Calculated properties

Y3In in P4/mmm / MS2 / formation energy -0.3 eV/atom
BeZn2Te3 in P3m1, at 1 GPa / GGA-PBEsol / volume 26 Å³/atom